First-principles data

1. clean (100) surface of MgO, surface Mg atom (bonded to 5 O, and to Cl of the adsorbate; 0.1 Å above the adsorbate-free surface's top heavy atom; one of 4 alike) beside intact adsorbed TiCl4, coverage 0.71 per nm²: PBEsol ΔSCF on r²SCAN+rVV10 geometries (remark: its lab check passed, but had no case like this; a bond of the surface opens) core-level Mg 2p3/2 binding-energy shift (relative to the substrate's own line) 0.85 eV